## HfWO5 (space group Pm)
SCAN results
volume: 12.6 Å³/atom

## Ti2Cu (space group Fmmm, #69)
r2SCAN results
volume: 15.2 Å³/atom